First-principles data

LiBiCl4 (C2/m, #12)
functional: PBE+D3(BJ)
mean Cl-site bond distance (CN = 3): 2.674 Å